* ZrMo2O8 [P-31c]: r2SCAN+rVV10 ΔEf -2.54 eV/atom
* KGaAl₂SnP₄ [R3m]: r2SCAN+rVV10 modulus of elasticity in shear 38 GPa, Young's modulus (Y) 94 GPa
* Sc₂Zr [Cmcm], (110) face: r2SCAN surface energy per unit area 1.41 J/m2
* SiSF₈ [R3]: r2SCAN+rVV10 net spin moment 0.00 Bohr magnetons per atom